First-principles data

Q: What does DFT-r2SCAN give for a freestanding sheet of AlCl3?
A: The lowest optical phonon frequency at Γ (imaginary shown as negative) is 113.4 cm⁻¹.

Task: estimate the MACE-MPA-0 (machine-learned potential) result for Co3NiCu2 in Cm, #8.
Answer: lowest optical phonon frequency at Γ (imaginary shown as negative) 105.3 cm⁻¹

Q: What does DFT-r2SCAN give for a freestanding sheet of SnS2?
A: The lowest optical phonon frequency at Γ (imaginary shown as negative) is 198.3 cm⁻¹.

Q: What does PET-OMat-S (machine-learned potential) give for SnSi7 in P-43m (+1% uniaxial strain along [110])?
A: The lowest optical phonon frequency at Γ (imaginary shown as negative) is 98.48 cm⁻¹.